Simulation summary

## AlB2 [P6/mmm], +0.5% uniaxial strain along [0001]
MACE-MPA-0 (machine-learned potential) results
lowest optical phonon frequency at Γ (imaginary shown as negative): 244.1 cm^-1

## Zr<sub>6</sub>ZnSn [Pm-3, cubic]
PET-OMat-S (machine-learned potential) results
remark: without LO-TO splitting
highest optical phonon frequency at Γ: 234 cm^-1